We ran HSE06 ΔSCF on r2SCAN+rVV10 geometries on an N atom (in C6H18N3Ti; bonded to 2 C and Ti; one of 2 alike) of the adsorbed product of the step Ti(NMe2)4 → Ti(NMe2)3* + NMe2* on clean (110) surface of InP (adsorption density 0.68 nm⁻²) (remark: its lab check passed, but had no case like this; the product may have lower forms) and found that its N 1s binding energy (referenced to the vacuum level of the adsorbate-free surface, calibrated to one measured line) is 403.44 eV.
When the reaction 1/2 H2(g) → H(surface) on β-Si₃N₄(101̄0) after adsorption of 3.0 hydrogen atoms per nm² on the clean surface (1.32 nm² surface cell) is calculated with HSE06//r2SCAN+rVV10 (remark: not checked against measurements; a rebuilt layer, which a real surface needn't reach), the mean reaction energy between zero coverage and this coverage is -1.71 eV and the ΔEr averaged over the coverage interval starting at 1.5 nm⁻² and ending at this coverage is -1.76 eV.
When the recoil ejection of F from the surface of reconstructed OH-terminated amorphous InGaZnO₄ after addition of HF at 0.9 per nm² (F atom 0.22 Å below the topmost atom, with 1 F-Ga bond to the surface, 5.699 eV recoil along the outward surface normal, 1.16 nm² cell, 0 K, single trajectory) is calculated with r2SCAN molecular dynamics (remark: the fragment may still share charge with the slab where its flight was stopped; a learned potential made the glass), the PE gain (t = 7.27 fs) is 0.86 eV, the PE gain (t = 15.44 fs) is 2.01 eV, the PE gain (t = 24.42 fs) is 2.87 eV, the PE gain (t = 33.42 fs) is 3.41 eV, the PE gain (t = 45.42 fs) is 3.73 eV and the PE gain (t = 57.42 fs) is 3.86 eV.
We ran r²SCAN on a Ga atom (bonded to 4 O; to 5 O without the defect; 2.38 Å from the defect) at an O vacancy holding two H (charge 0; as two H on metals; the missing O was bonded to 3 In and 1 Ga; nearest metals In at 1.9 Å, In at 2.1 Å, Ga at 2.4 Å, In at 2.5 Å and In at 3.9 Å) in amorphous In-Ga-O with In:Ga = 1:1 (remark: such values missed their lab check; a learned potential made the glass) and found that its C_Q (e²qQ/h) of ⁷¹Ga is 26.9 MHz and its EFG tensor asymmetry is 0.63.
When a defect pair of a calcium-for-gallium substitution and a tin-for-gallium substitution in beta-gallium(III) oxide (charge +1, spin 1/2, on the Ga site with 6 O at a mean 2.00 Å and the Ga site with 6 O at a mean 2.00 Å, about C1 symmetry, nucleus: O with 2 Ga at 1.90 to 2.06 Å and 1 Ca at 2.30 Å, with the most spin) is calculated with HSE06, the integrated p spin density inside the atomic PAW sphere is 0.672 electrons.
We ran HSE06 on r2SCAN+rVV10 geometries on wurtzite GaN with Fe on 8.33% of the cation sites (stress-free, one quasi-random Ga44Fe4N48 cell, lowest unconstrained path found for polarization reversal in 48 formula units) and found that its theoretical band-gap energy (at the transition state) is 2.9 eV.
We ran binary-encounter-Bethe (BEB) theory on G0W0 levels//ωB97X-D3(BJ) on gaseous GeMe2(iPr) (name: isopropyldimethylgermanium) (remark: not checked against measurements) and found that its 8 eV total electron ionisation (EI) cross-section is 0.115 Å², its 10 eV total electron ionisation (EI) cross-section is 0.524 Å², its 12 eV total electron ionisation (EI) cross-section is 1.33 Å², its 15 eV total electron ionisation (EI) cross-section is 3.39 Å², its 20 eV total electron ionisation (EI) cross-section is 8.08 Å² and its 30 eV total electron ionisation (EI) cross-section is 14.5 Å².
We ran harmonic transition-state theory on rev-vdW-DF2 on the reaction Ti(N(CH3)2)2Cl2* → Ti(CH3NCH2)(N(CH3)2)Cl2* + H* on Al-terminated γ-TiAl(110) precovered with 7.3 Cl per nm² (surface cell area 1.37 nm²) (remark: this method missed its lab check on clean surfaces' barriers; the surface itself rearranges; the layer rearranges into a lower form than its reference; the layer has a lower arrangement that the search missed; the barrier may be too high, as the path starts above the reactants' lowest state; counts from the reactant's rearranged layer; the top may be too high, as its layer is in a higher form than the reactant's; the search may have missed a lower arrangement of the layer; may include a further rebuilding of the surface; the layer is metastable; the barrier may be too low, as DFT didn't follow the whole path; may be too fast, as any rise to the separated fragments isn't counted) and found that its log₁₀ of the forward rate constant kf (s⁻¹) at 200 °C is 0.5, its log₁₀ of the forward rate constant kf (s⁻¹) at 300 °C is 2.0 and its log₁₀ of the forward rate constant kf (s⁻¹) at 400 °C is 3.1.